First-principles data

(001)-oriented orthorhombic Sc6Ru5Ge surface in Immm, slab thickness = 6.7 Å by PBEsol -> surface energy γ 2.26 J m⁻²
VCo5 in Cmmm, (100) surface, 8.7 Å film by PBEsol (remark: doubtful) -> surface energy γ 3.14 J m⁻²
(100)-oriented tetragonal RbK2OsO4 surface in I-4m2, slab thickness = 6.3 Å by PBEsol -> surface energy γ 0.43 J m⁻²
(110)-oriented monoclinic Ag7In3 surface in C2/m, slab thickness = 8.1 Å by HSE06 (remark: doubtful: it includes the strain energy of another functional's geometry) -> surface energy γ 0.80 J m⁻²
(110)-oriented B2 HfRu surface, slab thickness = 4.5 Å by SevenNet-l3i5 (machine-learned potential) -> surface energy γ 1.78 J m⁻²
(100)-oriented tetragonal YTe2 surface in P4/nmm, slab thickness = 19.7 Å by r²SCAN+SOC (remark: doubtful: it includes the strain energy of another functional's geometry) -> surface energy γ 0.35 J m⁻²
(11-20)-oriented rhombohedral ordered PbSe0.5Te0.5 surface in R3m, slab thickness = 8.7 Å by PET-OMAD-S (machine-learned potential) -> surface energy γ 0.31 J m⁻²
(100)-oriented tetragonal Ag3Sn surface in I4/mmm, slab thickness = 8.4 Å by r²SCAN+D3(BJ)-ATM -> surface energy γ 1.02 J m⁻²
(11-20)-oriented trigonal ordered Cd0.75Zn0.25S0.75Te0.25 surface in P3m1, slab thickness = 10.3 Å by PET-OMAD-S+D3(BJ) (machine-learned potential) -> surface energy γ 0.43 J m⁻²
V4MoIr5 in P4/mmm, (101) surface, 10.8 Å film by SCAN+rVV10 (remark: doubtful: it includes the strain energy of another functional's geometry) -> surface energy γ 3.44 J m⁻²
Ru4NiSi5 in C2/m, (100) surface, 17.6 Å film by HSE06 (remark: doubtful: it includes the strain energy of another functional's geometry) -> surface energy γ 1.62 J m⁻²
(010)-oriented monoclinic ordered CdS0.2Te0.8 surface in Cm, slab thickness = 6.8 Å by PBEsol -> surface energy γ 0.30 J m⁻²
(100)-oriented tetragonal Ag2GaBS4 surface in I-4, slab thickness = 11.0 Å by r2SCAN -> surface energy γ 0.73 J m⁻²
(100)-oriented tetragonal Ag2Sn surface in I4/mmm, slab thickness = 7.3 Å by HISS+SOC (remark: doubtful: it includes the strain energy of another functional's geometry) -> surface energy γ 0.69 J m⁻²
(010)-oriented monoclinic FeSeS surface in P21/c, slab thickness = 5.5 Å by r2SCAN -> surface energy γ 1.19 J m⁻²
(10-10)-oriented hexagonal Y3RuAl3Sn2 surface in P-62m, slab thickness = 6.2 Å by r²SCAN+SOC (remark: doubtful: it includes the strain energy of another functional's geometry) -> surface energy γ 1.17 J m⁻²
CoB in Pnma, (110) surface, 7.8 Å film by r2SCAN (remark: doubtful: it includes the strain energy of another functional's geometry) -> surface energy γ 2.93 J m⁻²
(11-20)-oriented rhombohedral Ca2NBr surface in R-3m, slab thickness = 7.3 Å by PBEsol -> surface energy γ 0.85 J m⁻²
(100)-oriented tetragonal Ag2In3 surface in P4/mbm, slab thickness = 11.2 Å by mBEEF (remark: doubtful: it includes the strain energy of another functional's geometry) -> surface energy γ 0.39 J m⁻²
La3Co in Pnma, (001) surface, 9.7 Å film by r2SCAN -> surface energy γ 0.93 J m⁻²
(0001)-oriented rhombohedral V4W surface in R-3m, slab thickness = 13.0 Å by r2SCAN -> surface energy γ 3.11 J m⁻²
(110)-oriented monoclinic Nb2RuTe4 surface in C2/m, slab thickness = 10.6 Å by GAM (remark: doubtful: it includes the strain energy of another functional's geometry) -> surface energy γ 0.35 J m⁻²
(11-20)-oriented rhombohedral TiCoAl2 surface in R3m, slab thickness = 5.7 Å by MACE-MPA-0 (machine-learned potential) -> surface energy γ 1.40 J m⁻²
LaFeSi2 in Cmcm, (100) surface, 8.2 Å film by MACE-MPA-0 (machine-learned potential) -> surface energy γ 1.40 J m⁻²